{"formula": "decomposition of chemisorbed or physisorbed CH3C(CH)OH to surface-bound CH3C(CH)O and H on Al/Rh-terminated RhAl(110)", "xc": "rev-vdW-DF2", "remark": "this method missed its lab check", "ETS − EIS, with the adsorbed reactant as initial state [eV]": 0.43}
{"formula": "Pt(CH2)(CH3)* → Pt(CH3)* + CH2* over the Si-terminated (011) facet of PtSi (b < a < c)", "xc": "r2SCAN+rVV10//rev-vdW-DF2", "remark": "the same calculation in rev-vdW-DF2 missed its lab check", "ETS − EIS, with the adsorbed reactant as initial state [eV]": 0.44}
{"formula": "SiH2CH3* -> SiHCH3* + H* on δ-Ni2Si(100) with Ni termination, in the b < a < c setting", "xc": "RPBE//rev-vdW-DF2", "remark": "the top lies below the separated reactants or products", "ETS − EIS, with the adsorbed reactant as initial state [eV]": 0.33}
{"formula": "c-[C(CH2CH3)(O)CCCCH]* → CH3CH2C(C)(O)CHCC* on Ru(10-15)", "xc": "optB88-vdW//rev-vdW-DF2", "remark": "the same calculation in rev-vdW-DF2 missed its lab check; the barrier may be too low, as DFT didn't follow the whole path", "ETS − EIS, with the adsorbed reactant as initial state [eV]": 0.27}
{"formula": "the reaction CNH* → NH* + C* on Si-terminated TiSi(210) (axes b < c < a)", "xc": "RPBE//rev-vdW-DF2", "ETS − EIS, with the adsorbed reactant as initial state [eV]": 1.27}
{"formula": "the reaction Al(N(CH3)2)(acac)* → Al(N(CH3)2)* + acac* on Al/Ir-terminated IrAl(110)", "case": "acac: acetylacetonate", "xc": "r2SCAN+rVV10//rev-vdW-DF2", "remark": "the same calculation in rev-vdW-DF2 missed its lab check; the saddle has no imaginary mode on a rigid slab; the surface itself rearranges; a much lower path may exist; DFT didn't follow the whole path", "ETS − EIS, with the adsorbed reactant as initial state [eV]": 1.77}
{"formula": "*SiH3Cl → *SiH3 + *Cl over W(110)", "xc": "rev-vdW-DF2", "remark": "this method missed its lab check; it probably has a faster way to split; only an estimate, as no saddle converged", "ETS − EIS, with the adsorbed reactant as initial state [eV]": 0.24, "transition-state energy referenced to the vapour-phase reactant [eV]": -2.50}
{"formula": "reaction Al(N(CH3)2)(Cp)* → Al(N(CH3)2)* + (Cp)* on Al-terminated Al3Ta(110)", "xc": "r2SCAN+rVV10//rev-vdW-DF2", "remark": "the same calculation in rev-vdW-DF2 missed its lab check", "ETS − EIS, with the adsorbed reactant as initial state [eV]": 1.49}
{"formula": "Br atom transfer from adsorbed TaBr5 to the Si-terminated TaSi2(10-12) surface, leaving TaBr4*", "xc": "r2SCAN+rVV10//rev-vdW-DF2", "remark": "the same calculation in rev-vdW-DF2 missed its lab check", "ETS − EIS, with the adsorbed reactant as initial state [eV]": 0.21, "transition-state energy referenced to the vapour-phase reactant [eV]": -2.01}
{"formula": "decomposition of chemisorbed or physisorbed CH3NHCH2 to surface-bound CH3NHCH and H on Al/Co-terminated CoAl(110)", "xc": "optB88-vdW//rev-vdW-DF2", "remark": "the same calculation in rev-vdW-DF2 missed its lab check", "ETS − EIS, with the adsorbed reactant as initial state [eV]": 0.27}
{"formula": "bond cleavage in Mo(NH2)(OH)* yielding Mo(NH)(OH)* and H* on the Mo/N-terminated (001) facet of β-phase Mo2N", "xc": "RPBE//rev-vdW-DF2", "remark": "the program warned about an electronic state", "ETS − EIS, with the adsorbed reactant as initial state [eV]": 1.22}
{"formula": "cleavage of adsorbed SiH3OCH(CH2N(CH3)2)(CH3) into surface-bound 1-dimethylamino-2-propoxide and SiH3 fragments on Ni/Si-terminated NiSi(111)", "case": "dmap: 1-dimethylamino-2-propoxide", "xc": "optB88-vdW//rev-vdW-DF2", "remark": "the same calculation in rev-vdW-DF2 missed its lab check; the path may rise further; it probably has a faster way to split; only an estimate, as no saddle converged", "ETS − EIS, with the adsorbed reactant as initial state [eV]": 0.59, "transition-state energy referenced to the vapour-phase reactant [eV]": -0.64}